Computed values

compound	space group	case	method	remark	result
H at an interstitial site in low-density amorphous InGaZnO4, ρ = 4.75 g cm⁻³	-	1-Ga environment, 3-site mean	HSE	a learned potential made the glass; not checked against measurements; in r2SCAN it would probably ionise first at some sites; a larger cell would probably lower r2SCAN's barrier at some sites	Ea,min of the single hop from H on metal to hydroxyl, q = -1 1.60 eV
K interstitial near the Si(001) interface with Si4O5N2	-	0.3 Å into the Si from interface 2, bonded to 1 H + 2 N + 6 O at charge +1, bonded to 1 H + 2 N + 2 O + 2 Si at charge -1	HSE	one site in one model; its depth differs with its charge	net magnetic moment (spin only) in charge state +1 0.00 μB; shortest bond length of the K atom, to O, charge state +1 2.475 Å; IAO charge of the K atom, charge state +1 0.90 e
the reaction Cu(hfac)(cod)(g) + 1/2 chd(g) → Cu(s) + Hhfac(g) + cod(g) + 1/2 C6H6(g)	-	Hhfac: hexafluoroacetylacetone (enol), chd: 1,3-cyclohexadiene, cod: 1,5-cyclooctadiene, hfac: hexafluoroacetylacetonate	ωB97M-V with measured sublimation enthalpies	this method missed its lab check	298 K reaction enthalpy -0.07 eV
RhAl	Pm-3m	dissolved Cd, rich limits set by the pure elements or spontaneous vacancies, ignoring other compounds	r²SCAN	this method missed its lab check	Q (V_Al mechanism, equilibrium, Rh-rich, from the most stable site) 2.26 eV; Al-rich equilibrium activation enthalpy of diffusion via V_Al, with its most stable site as the zero of energy 4.05 eV
acid hydrolysis of the Si–O bond in the SiO2 cluster model SiF3-OSiH3 by aqueous H3O⁺	-	A-type (associative) path, +1 explicit H2O, 1 M etchant	PBE0-D3(BJ)/SMD//B3LYP-D4	this method missed its lab check; the change with temperature is unreliable; with so few waters the barrier may be far off	log10 of the Eyring rate constant per bond (s⁻¹) at 80 °C and 1 M etchant -4.8; log10 of the Eyring rate constant per bond (s⁻¹) at 160 °C and 1 M etchant -3.2
WC	P-6m2, hexagonal	In_W, chemical potentials bounded by the elemental phases or spontaneous vacancy formation, competing compounds not considered	optB86b-vdW on r2SCAN geometries	not checked against measurements	defect formation energy of dissolved In, W-rich chemical potentials, bulk In reference 5.94 eV; defect formation energy of dissolved In, C-rich chemical potentials, bulk In reference 5.45 eV
Ti5Si3	P6_3/mcm, hexagonal	Mn5Si3-type phase, stretched in the [10-10] direction under uniaxial stress conditions	r²SCAN	not checked against measurements; approximate; only a few wavevectors were tested	true stress at the onset of the first instability (soft phonon mode) 28.4 GPa; tensile engineering strain at first instability 18.4 %
RuTi	Pm-3m	dissolved Na, rich limits set by the pure elements or spontaneous vacancies, ignoring other compounds	RPBE on r2SCAN geometries	the same calculation in r2SCAN missed its lab check; this route is in doubt	Ru-rich equilibrium activation enthalpy of diffusion via V_Ru, with its most stable site as the zero of energy 8.33 eV; Q (V_Ru mechanism, equilibrium, Ti-rich, from the most stable site) 4.72 eV
RhSi	Pnma, orthorhombic	Mo_i diffusion, c > a > b	r²SCAN	-	net atomic charge of Mo from Bader analysis, lowest-energy state 0.50 e; μ(Mo) in the lowest-energy state 0.68 μB; relaxation volume Ω_rel of the lowest-energy state 23.1 Å³; shortest Mo-Si distance in the lowest-energy state 2.46 Å; shortest Mo-Rh distance in the lowest-energy state 2.61 Å
clean (-111)-oriented monoclinic HfO2 surface	-	C atom (in C2H5; bonded to 3 H and C) of the adsorbed product of the step GaEt3 → GaEt2* + Et*, adsorption density 0.76 nm⁻²	HSE06 ΔSCF on r2SCAN+rVV10 geometries	its lab check passed, but had no case like this; the product may have lower forms	C 1s binding energy (referenced to the vacuum level of the adsorbate-free surface, calibrated to one measured line) 289.33 eV
gas-phase dissociative electron attachment e⁻ + Mn(OH)(hfac) → Mn(hfac)⁻ + OH	-	hfac: hexafluoroacetylacetonato	ωB97M-V//ωB97X-D3(BJ)	not checked against measurements; spin-contaminated	reaction threshold energy from thermochemistry at 0 K 2.48 eV
an O vacancy holding one H in amorphous In-Sn-Zn oxide (In:Sn:Zn = 1:1:1)	-	-	HISS	a learned potential made the glass; not checked against measurements; some of its traps are shallow in r2SCAN, and may ionise in a larger cell; at some sites another trap is over 1 eV lower	σ of ε(+1/-1) over sites 0.45 eV; standard deviation among sites of the charge-state transition level (+1/-1), after any energetically downhill hop in either charge state 0.35 eV